Simulation summary

| crystal | space group | system | theory | result |
|---|---|---|---|---|
| Ag5ZrMg4(110) surface | P4/mmm | 8.9-Å-thick slab | AM05 | work function 3.52 eV |
| Ir3FeRu | - | (001) surface slab, film thickness ~10 Å, plane indexed on the ordered lattice, Pt replacing the outermost Ir atoms | BEEF-vdW | near-Fermi-level density of states (DOS, window half-width ≈ 0.2 eV) 1.215 states/eV per atom; spin polarization near EF 6.89 %; maximum local spin moment 2.192 μB |